Compound; Symmetry; System; Functional; Remark; Highest optical phonon frequency at Γ [cm^-1]
BiGa2SbO8; Immm, no. 71; -; MACE-MPA-0 (machine-learned potential); without LO-TO splitting; 690
C4H5N3O2; P1, no. 1; at 6 GPa; r2SCAN+D3(BJ); without LO-TO splitting; 3282
Co2Ir3Mo; C2/m, no. 12; -; MACE-MPA-0 (machine-learned potential); without LO-TO splitting; 190
SiSn; F-43m, no. 216; +0.75% biaxial strain in the (111) plane; PET-OMat-S (machine-learned potential); without LO-TO splitting; 334
VGa2; P6222; -; MACE-MPA-0 (machine-learned potential); without LO-TO splitting; 228
MoZr2Si2; P4/mbm, no. 127; -; PBEsol; without LO-TO splitting; 450
C10H10Cl4N2Pt; C2/m; at 2 GPa; rVV10; without LO-TO splitting; 3168
SiH8; I-4m2, no. 119; at 1 GPa; PET-OMAD-S+D3(BJ) (machine-learned potential); without LO-TO splitting; 4068
In2Si2S5O; Cm; -; PBEsol; without LO-TO splitting; 822
MgSn3Se3Te; Pmm2; -; MACE-MPA-0 (machine-learned potential); without LO-TO splitting; 195
zinc titanium nitride; P3m1, no. 156; -; PBEsol; without LO-TO splitting; 699
PbMgSSe; R3m, no. 160; +1.2% uniaxial strain along [0001]; PBEsol; without LO-TO splitting; 231
RbBiSTe; R3m; -; r2SCAN; without LO-TO splitting; 206
Hf2Al2BaO8; P-3, no. 147; -; PBEsol; without LO-TO splitting; 972
Au3Y4Sb; I4/mmm, no. 139; -; PET-MAD-S 1.6 (machine-learned potential); without LO-TO splitting; 171
Sc5Bi4Se; I4/m; -; PET-OMAD-S (machine-learned potential); without LO-TO splitting; 212